Calculated properties

rVV10 gives C14H12Br4 (P-1) (at 1 GPa) a calculated Eg (direct) of 2.337 eV.
DFT-HSE06 gives AgBC4N4 (P-43m) (at 3 GPa) a calculated Eg (direct) of 6.012 eV.
HSE06+D3(BJ) gives C7H6N4Te (P-1) a calculated Eg (direct) of 2.293 eV.
B1WC predicts that Sc2Te3 (R-3c) has a calculated Eg (direct) of 1.110 eV.
DFT-HSE06 predicts that Ga2AlB2As5 (Imm2) has a calculated Eg (direct) of 1.204 eV.
DFT-HSE06 predicts that Mg2Hg4Se5S (P1) has a calculated Eg (direct) of 0.899 eV and a hole eff. mass (directional harmonic avg.) of 0.233 m_0.
DD-RSH-CAM predicts that K2HgCl4 (C2/m) has a calculated Eg (direct) of 6.036 eV.
DFT-HSE06 predicts that Ba2SnWS6 (Pmn21) has a calculated Eg (direct) of 0.901 eV.